We ran DFT-r2SCAN on D8m pentatungsten trisilicide (112) and found that its surface energy is 2.4 J/m2.
When NaZnAl2N3 (P63/mmc) is calculated with DFT-r2SCAN, the volume is 12 Å³/atom.
We ran r²SCAN+rVV10 on W3Se6S4 (C2) and found that its density is 6.35 g/cm³, its energy above competing phases is 26 meV/atom and its cohesive energy is 4.67 eV/atom.
We ran r²SCAN+U on Nb2VO5 (P1) and found that its formation energy is -2.7 eV/atom.
We ran DFT-r2SCAN on W3O5 (P21/c) and found that its density is 10.39 g/cm³, its energy above competing phases is 100 meV/atom, its cohesive energy is 6.63 eV/atom and its states at Fermi level is 0.07 per eV per atom.
We ran r²SCAN+rVV10 on RuO4 (ruthenium tetroxide) (P-43n) (spin polarisation off) and found that its volume is 14 Å³/atom.
We ran DFT-HSE06 on SrScZrAs3 (P21/m) and found that its theoretical band gap is 0.0 eV.
We ran r²SCAN+rVV10 on ZrAs2Se5 (C2) and found that its magnetic moment is 0.0 μB/atom.
We ran DFT-r2SCAN on Sr2PbTiO6 (P21/c) and found that its electronic permittivity by r2SCAN is 5.27.
We ran DFT-r2SCAN on CoPtIn (Cmcm) and found that its magnetic moment is 0.7 μB/atom.
When In2S (indium(I) sulfide) (P63/mmc) is calculated with r²SCAN+rVV10, the formation energy is -0.3 eV/atom.
We ran DFT-HSE06 on CaBi2O6 (P-31m) and found that its theoretical band gap is 2.6 eV.
We ran DFT-r2SCAN on FeN (iron mononitride) (P42/mmc) and found that its spin polarisation of a current along its best direction is 35 %, its largest altermagnetic splitting is 1.73 eV, its mean altermagnetic splitting is 0.612 eV and its lead of the best altermagnetic order over the best other is 1.2 meV per magnetic atom.
We ran DFT-r2SCAN on Ti5NiN (C2/m) and found that its formation energy is -0.7 eV/atom.
We ran r²SCAN+rVV10 on Rb2SrMn4P4 (Amm2) and found that its density is 4.01 g/cm³, its energy above competing phases is 31 meV/atom and its cohesive energy is 3.66 eV/atom.
We ran DFT-r2SCAN on YMgCu4 (F-43m) and found that its bulk modulus is 103 GPa.